Task: estimate the PET-MAD, anharmonic (SCPH), on a structure that the potential relaxed and DFT didn't result for tetragonal AgCd2AsI2 (I-4m2, #119) (temperature: 600).
Answer: lowest static frequency in the superlattice at 600 K by SCPH in a learned potential 10 cm⁻¹, static frequency of the softest mode that doubles the cell at 600 K by SCPH in a learned potential 15 cm⁻¹, static frequency of the lowest optical mode at Γ at 600 K by SCPH in a learned potential 23 cm⁻¹, static frequency of the lowest optical mode at Γ, if it's polar, at 600 K by SCPH in a learned potential 23 cm⁻¹, anharmonicity σ, with zero-point motion, at 600 K by SCPH in a learned potential 0.47 and volume at 600 K by SCPH in a learned potential 34.97 Å³ per atom

Task: estimate the PET-MAD, anharmonic (SCPH), on a structure that the potential relaxed and DFT didn't result for tetragonal CuHg2AsI2 (I-42d, #122) (temperature: 600).
Answer: lowest static frequency in the superlattice at 600 K by SCPH in a learned potential -6 cm⁻¹, static frequency of the softest mode that doubles the cell at 600 K by SCPH in a learned potential -6 cm⁻¹, static frequency of the lowest optical mode at Γ at 600 K by SCPH in a learned potential 15 cm⁻¹, static frequency of the lowest optical mode at Γ, if it's polar, at 600 K by SCPH in a learned potential 15 cm⁻¹, anharmonicity σ, with zero-point motion, at 600 K by SCPH in a learned potential 0.48 and volume at 600 K by SCPH in a learned potential 32.87 Å³ per atom